Relaxed structures from a DFT study of these cases:
- MoCl5 adsorbed on a full inhibitor layer of butanethiol (bound by BuSH → C4H9S* + ½ H2; 5.9 per nm²) on bare Cu(100)
- the reaction [C4H9S]* + MoCl5 → Cl* + [C4H9S]MoCl4 at a full inhibitor layer of butanethiol (bound by BuSH → C4H9S* + ½ H2; 5.9 per nm²) on bare Cu(100)
- the reaction MoCl5 → MoCl4* + Cl* at a full inhibitor layer of butanethiol (bound by BuSH → C4H9S* + ½ H2; 5.9 per nm²) on bare Cu(100)
- MoCl5 adsorbed on a full inhibitor layer of butanethiol (bound by BuSH → C4H9S* + ½ H2; 5.9 per nm²), less one molecule per cell, on bare Cu(100)
- the reaction [C4H9S]* + MoCl5 → Cl* + [C4H9S]MoCl4 at a full inhibitor layer of butanethiol (bound by BuSH → C4H9S* + ½ H2; 5.9 per nm²), less one molecule per cell, on bare Cu(100)
- the reaction MoCl5 → MoCl5* (between the inhibitors) at a full inhibitor layer of butanethiol (bound by BuSH → C4H9S* + ½ H2; 5.9 per nm²), less one molecule per cell, on bare Cu(100)
- the reaction MoCl5 → MoCl4* + Cl* at a full inhibitor layer of butanethiol (bound by BuSH → C4H9S* + ½ H2; 5.9 per nm²), less one molecule per cell, on bare Cu(100)

They can include metastable forms and reference structures, such as a clean host or a free molecule. Learned potentials proposed many of the starting structures, and made any amorphous part.

A slab (C16ClCu64H36S4), relaxed in r2SCAN+rVV10 with the first 32 atoms held:
121
Lattice="10.07 0 0 0 10.07 0 0 0 27.5" pbc="T T F"
Cu 1.259 1.259 6
Cu 3.776 1.259 6
Cu 6.294 1.259 6
Cu 8.811 1.259 6
Cu 1.259 3.776 6
Cu 3.776 3.776 6
Cu 6.294 3.776 6
Cu 8.811 3.776 6
Cu 1.259 6.294 6
Cu 3.776 6.294 6
Cu 6.294 6.294 6
Cu 8.811 6.294 6
Cu 1.259 8.811 6
Cu 3.776 8.811 6
Cu 6.294 8.811 6
Cu 8.811 8.811 6
Cu 0 0 7.78
Cu 2.518 0 7.78
Cu 5.035 0 7.78
Cu 7.552 0 7.78
Cu 0 2.518 7.78
Cu 2.518 2.518 7.78
Cu 5.035 2.518 7.78
Cu 7.552 2.518 7.78
Cu 0 5.035 7.78
Cu 2.518 5.035 7.78
Cu 5.035 5.035 7.78
Cu 7.552 5.035 7.78
Cu 0 7.552 7.78
Cu 2.518 7.552 7.78
Cu 5.035 7.552 7.78
Cu 7.552 7.552 7.78
Cu 1.238 3.783 9.54
Cu 1.269 8.814 9.55
Cu 8.785 8.791 9.544
Cu 3.786 1.231 9.557
Cu 6.304 1.216 9.571
Cu 1.246 1.272 9.594
Cu 8.806 1.277 9.576
Cu 3.797 3.776 9.561
Cu 6.313 3.789 9.573
Cu 8.812 3.777 9.596
Cu 1.237 6.297 9.599
Cu 3.792 6.31 9.56
Cu 6.279 6.305 9.554
Cu 8.819 6.29 9.592
Cu 3.806 8.818 9.582
Cu 6.27 8.819 9.632
Cu 0.03 0.045 11.292
Cu 2.524 2.549 11.268
Cu 4.978 2.54 11.294
Cu 2.53 5.005 11.266
Cu 2.468 7.466 11.323
Cu 2.464 0.094 11.361
Cu 0.04 2.515 11.4
Cu 7.575 2.527 11.352
Cu 4.963 4.985 11.359
Cu 7.62 5.004 11.36
Cu 0.066 5.078 11.406
Cu 0.015 7.547 11.369
Cu 7.544 7.527 11.369
Cu 7.596 10.039 11.401
Cu 5.048 0.051 11.508
Cu 5.004 7.537 11.465
S 6.334 6.193 12.807
S 3.539 8.789 12.789
S 6.238 1.565 12.907
S 9.018 8.979 12.901
Cl 9.712 3.812 13.32
H 3.589 1.812 13.967
H 9.447 0.954 14.078
H 5.49 3.504 14.084
H 1.265 7.496 14.104
H 2.62 6.41 14.293
C 5.582 2.462 14.396
C 9.383 9.989 14.424
C 6.627 6.773 14.536
H 6.309 7.818 14.537
C 3.111 8.487 14.565
H 7.711 6.747 14.665
C 2.161 7.315 14.711
C 4.251 1.894 14.84
H 0.3 9.675 14.774
H 2.668 9.416 14.93
H 7.335 9.993 15.038
H 4.052 8.321 15.097
H 4.397 0.876 15.219
H 6.347 2.389 15.174
H 4.85 5.855 15.331
H 1.548 2.131 15.413
H 3.443 3.768 15.513
C 8.321 9.835 15.492
H 6.326 4.943 15.609
C 5.911 5.956 15.59
H 9.907 6.169 15.741
C 3.566 2.75 15.902
H 1.15 5.015 15.855
H 8.328 8.813 15.889
H 8.549 1.777 16.211
C 1.759 7.075 16.163
C 2.206 2.18 16.286
C 0.755 5.937 16.287
C 8.516 0.764 16.629
H 1.333 7.997 16.58
H 2.307 1.169 16.693
H 4.207 2.835 16.787
H 2.654 6.857 16.759
H 1.709 2.793 17.041
C 6.045 6.586 16.974
H 5.609 7.593 16.958
H 9.492 0.601 17.1
H 6.431 0.849 17.22
H 7.107 6.718 17.208
H 0.493 5.743 17.33
C 7.41 0.663 17.672
H 4.317 5.601 17.843
H 5.84 4.754 18.108
C 5.38 5.745 18.054
H 7.381 9.734 18.114
H 7.548 1.382 18.48
H 5.47 6.207 19.039
